First-principles data

Crystal & Symmetry & Case & Theory & Remark & Result \\
\hline
intermetallic RhPbBi(010) & #46 & film 13.4 angstroms in thickness & PBEsol & - & density of states N(E) averaged over approximately EF ± 0.2 eV 0.566 states/eV per atom \\
2H-LaBr2 & P63/mmc & sheet, 2 layers & PBE+D3 & - & density of states N(E) averaged over approximately EF ± 0.2 eV 1.452 states/eV per atom \\
PtTe (platinum telluride) & #166 & (10-11) surface plane, film 6.8 angstroms in thickness & PBEsol & - & density of states N(E) averaged over approximately EF ± 0.2 eV 0.448 states/eV per atom \\
TaWSi4 (tantalum tungsten silicide) & #65 & (010) surface plane, film 8.0 angstroms in thickness & PBEsol & - & density of states N(E) averaged over approximately EF ± 0.2 eV 0.391 states/eV per atom \\
WGeSi & - & (001) film, about 12 Å thick ({101} on the underlying tetragonal axes), with Ta for the outermost Ge & LDA & - & density of states N(E) averaged over approximately EF ± 0.2 eV 0.485 states/eV per atom \\
TiPdSi2 (titanium palladium silicide) & #11 & - & LDA & - & density of states N(E) averaged over approximately EF ± 0.2 eV 0.361 states/eV per atom \\
Cr2AsSb & Pmn21 & - & PBEsol & - & density of states N(E) averaged over approximately EF ± 0.2 eV 0.585 states/eV per atom; spin polarization near EF -12.40 %; maximum local spin moment 2.454 μ_B \\
ScZrGa2Ge2 (scandium zirconium gallium germanide) & #38 & (010) surface plane, film 7.7 angstroms in thickness & PBEsol & - & density of states N(E) averaged over approximately EF ± 0.2 eV 0.517 states/eV per atom \\
TiSi2 & - & (001) film, about 11 Å thick, with Ta for the outermost Ti & r2SCAN & - & density of states N(E) averaged over approximately EF ± 0.2 eV 0.662 states/eV per atom \\
Ta2WCN2(010) & #38 & film 8.8 angstroms in thickness & r2SCAN & - & density of states N(E) averaged over approximately EF ± 0.2 eV 0.450 states/eV per atom \\
intermetallic InBi(001) & #129 & film 4.9 angstroms in thickness & PBEsol & doubtful & density of states N(E) averaged over approximately EF ± 0.2 eV 0.278 states/eV per atom \\
intermetallic CoCu2(0001) & #164 & film 12.7 angstroms in thickness & PBEsol & - & density of states N(E) averaged over approximately EF ± 0.2 eV 0.904 states/eV per atom; spin polarization near EF -60.85 %; maximum local spin moment 1.610 μ_B \\